Crystal, System, Theory, Remark, Result
one Pb atom on free-standing monolayer 1H-MoSe2 with O in place of one Se of the upper face, at the transition state for passing through, r2SCAN+rVV10, -, height above the sheet's mid-plane -1.67 Å; Bader charge of Pb 0.66 e; Hirshfeld moment of Pb 0.17 μB; net spin moment 0.0 μB; shortest Pb-Se distance 2.52 Å; shortest Pb-Mo distance 2.72 Å
one Pb atom on free-standing monolayer 1H-WS2 with O in place of one S of the upper face, at the transition state for passing through, r2SCAN+rVV10, -, height above the sheet's mid-plane -0.03 Å; Bader charge of Pb 0.79 e; Hirshfeld moment of Pb 0.00 μB; net spin moment 0.0 μB; shortest Pb-O distance 2.09 Å; shortest Pb-S distance 2.44 Å
one Zr atom on free-standing monolayer GaSe with one Se vacancy in the upper face, at the transition state for passing through, r2SCAN+rVV10, -, height above the sheet's mid-plane -3.72 Å; Bader charge of Zr 1.23 e; Hirshfeld moment of Zr 1.62 μB; net spin moment 2 μB; shortest Zr-Se distance 2.58 Å; deformation energy of the sheet 2.19 eV
"single Sr atom on S-deficient freestanding monolayer 1T-HfS₂, one S atom removed from the top surface", adsorbed from below, r2SCAN+rVV10, this method missed its lab check, height above the sheet's mid-plane -3.18 Å
one Ar atom on free-standing monolayer 1H-WS2 with a vacancy of one W and three of its S neighbours (cut from the upper face), at the transition state for passing through, r2SCAN+rVV10, "the defect has reconstructed, with an atom moved to another site", height above the sheet's mid-plane -0.39 Å; lateral distance from the defect's centre 0.49 Å; Bader charge of Ar -0.07 e; shortest distance from the guest Ar to the sheet's S 2.84 Å; shortest distance from the guest Ar to the sheet's W 2.95 Å; widening of the opening (mean in-plane move of the nearest S atoms away from the guest) 0.61 Å
single argon atom on a suspended single-layer 1H-WSe₂ membrane with one selenium atom missing from its upper side, at its minimum within the opening, r2SCAN+rVV10, new bonds form within the sheet; an electronic state is unsure, height above the sheet's mid-plane 3.00 Å; lateral distance from the defect's centre 0.08 Å; Bader charge of Ar -0.01 e; shortest distance from the guest Ar to the sheet's Se 3.77 Å; shortest distance from the guest Ar to the sheet's W 4.43 Å; widening of the opening (mean in-plane move of the nearest Se atoms away from the guest) 0.20 Å
"single Ca atom on Se-deficient freestanding monolayer 1T-PtSe₂, one Se atom removed from the top surface", TS for passing through the sheet, r2SCAN+rVV10, -, height above the sheet's mid-plane 0.23 Å; Bader charge of Ca 1.46 e; Hirshfeld moment of Ca 0.04 μB; net spin moment 2 μB; shortest Ca-Pt distance 2.66 Å; shortest Ca-Se distance 2.82 Å
"single Hf atom on Se-deficient freestanding monolayer GaSe, one Se atom removed from the top surface", "adatom arriving from the upper side, at its relaxed position", r2SCAN+rVV10, this method missed its lab check, height above the sheet's mid-plane 2.84 Å
isolated Cl atom on suspended monolayer h-BN with one N monovacancy, "landing site on approach from the lower side, the relaxed defect's two faces being inequivalent (one labelled upper)", r2SCAN+rVV10, -, height above the sheet's mid-plane -2.20 Å; Bader charge of Cl -0.74 e; magnetic moment in the PAW sphere of Cl 0.00 μB; shortest distance from the guest Cl to the sheet's B 1.81 Å; largest displacement of an atom of the sheet 1.11 Å; net spin moment 0.00 μB